Computed values

Within r²SCAN, the 18 In atoms in amorphous In-Zn-O with In:Zn = 1:3 (quenched sample no. 6, free of defects) (remark: not checked against measurements; a learned potential made the glass) is found to have a mean initial-state In 1s binding-energy shift (of the 9 bonded to 5 O, relative to the mean of all) of 0.05 eV and a mean initial-state In 1s binding-energy shift (of the 8 bonded to 6 O, relative to the mean of all) of -0.06 eV.